First-principles data

* InGaZnO4 (amorphous, quench rate = 270 K/ps), O atom (bonded to 1 In and 3 Zn at 1.97 to 2.20 Å), pristine structure from quench run 4: DFT (r2SCAN) (remark: such values missed their lab check; a learned potential made the glass) oxygen-17 quadrupolar coupling C_Q 2.24 MHz, EFG asymmetry parameter η 0.40